{"formula": "AuCu₃Cl₄", "sg": "I4/mmm", "xc": "GGA-PBE", "E_form [eV/atom]": -0.1}